Computed values

C10H8Br2Cl2N2Pd (space group P-1), at 2 GPa by vdW-DF-C09 → theoretical smallest direct gap 2.226 eV